Simulation summary

gas-phase reaction Hf(NMe2)3(NEt2) → HfH(NMe2)3 + EtN=CHMe | r2SCAN-D4//PBE0-D3(BJ) (remark: not checked against measurements; the saddle lies below the separated products) | single-step barrier height in enthalpy at 298 K 153.7 kJ mol⁻¹
gas-phase reaction between GeCl2 and SiH3 yielding GeCl and SiH3Cl by abstraction | ωB97M-V//ωB97X-D3(BJ) (remark: this method missed its lab check on activation energies) | enthalpy barrier at 298 K with respect to the free reactants on the doublet potential energy surface -39.1 kJ mol⁻¹
gas-phase reaction between AlCl3 and SiH3 yielding AlCl2 and SiH3Cl by abstraction | PW6B95-D3(BJ)//ωB97X-D3(BJ) (remark: the same calculation in ωB97M-V missed its lab check on activation energies; the saddle lies below the separated products) | enthalpy barrier at 298 K with respect to the free reactants on the doublet potential energy surface 10.2 kJ mol⁻¹
gas-phase reaction SiI3N(C(CH3)(NCH3))(CH3) → CH3NC(CH3)NCH2 + SiHI3 | CCSD(T)//PBE0-D3(BJ) (remark: the same calculation in ωB97M-V missed its lab check on main-group barriers) | activation enthalpy of an individual reaction step at 298 K 239.3 kJ mol⁻¹
the gas-phase reaction Mg(OtBu)2 → Mg(OH)(OtBu) + Me2C=CH2 | ωB97M-V//PBE0-D3(BJ) (remark: not checked against measurements) | single-step barrier height in enthalpy at 298 K 261.7 kJ mol⁻¹ | one-step Gibbs energy of the transition state relative to the reactants at 298 K and 1 bar 255 kJ mol⁻¹ | one-step Gibbs energy of the transition state relative to the reactants at 500 K and 1 bar 251 kJ mol⁻¹ | one-step Gibbs energy of the transition state relative to the reactants at 700 K and 1 bar 246 kJ mol⁻¹
gas-phase reaction TiCp2Cl2 + H2O → TiCpCl2(OH) + CpH | ωB97M(2)//PBE0-D3(BJ) (remark: not checked against measurements; the barrier from the reactants' complex may be much higher) | apparent enthalpy barrier of the single step at 298 K, relative to infinitely separated reactants 115.8 kJ mol⁻¹
the gas-phase reaction Rh(C5Me5)(chd) + H2 → RhH(chd) + C5Me5H, chd: 1,3-cyclohexadiene | ωB97M-V//PBE0-D3(BJ) (remark: not checked against measurements; the saddle lies below the separated products; oxidative addition wasn't searched) | apparent enthalpy barrier of the single step at 298 K, relative to infinitely separated reactants 188.2 kJ mol⁻¹ | ΔG^‡ at 298 K, 1 bar for one step, referenced to isolated reactants 223 kJ mol⁻¹ | ΔG^‡ at 500 K, 1 bar for one step, referenced to isolated reactants 249 kJ mol⁻¹ | ΔG^‡ at 700 K, 1 bar for one step, referenced to isolated reactants 275 kJ mol⁻¹
vapor-phase conversion of IrH(CO)3 into IrH2(OH)(CO)3 via H2O oxidative addition | PW6B95-D3(BJ)//ωB97X-D3(BJ) (remark: the same calculation in ωB97M-V missed its lab check on activation energies) | enthalpy of the singlet transition state relative to the separated reactants at 298 K 146.1 kJ mol⁻¹
the gas-phase reaction SnCl3(NEt2) → SnHCl3 + EtN=CHMe | r2SCAN-D4//PBE0-D3(BJ) (remark: not checked against measurements) | single-step barrier height in enthalpy at 298 K 200.8 kJ mol⁻¹
gas-phase reaction Hf(CH3O)3Cp + Si(OH)(NH2)3 → Hf(OSi(NH2)3)(CH3O)3 + CpH, second reactant: a molecular model of a silanol on nitride; surface modeled: silicon nitride | ωB97M-V//ωB97X-D3(BJ) (remark: not checked against measurements; another of the model's groups binds in the highest saddle, which may lie too low) | enthalpy of the singlet transition state relative to the separated reactants at 298 K 9.3 kJ mol⁻¹
gas-phase oxidative addition RhCp + CH3OH → RhH(CH3O)Cp | PW6B95-D3(BJ)//ωB97X-D3(BJ) (remark: the same calculation in ωB97M-V missed its lab check on activation energies) | enthalpy of the singlet transition state relative to the separated reactants at 298 K 9.0 kJ mol⁻¹
gas-phase reaction WCl5 + cyclo[OSiH2OSiH2] → W(OSiH2OSiH2Cl)Cl4, second reactant: a molecular model of a siloxane ring of two Si; surface modeled: silica | PBE0-D3(BJ)//ωB97X-D3(BJ) (remark: not checked against measurements; strong spin-orbit coupling is left out) | enthalpy barrier at 298 K with respect to the free reactants on the doublet potential energy surface -56.9 kJ mol⁻¹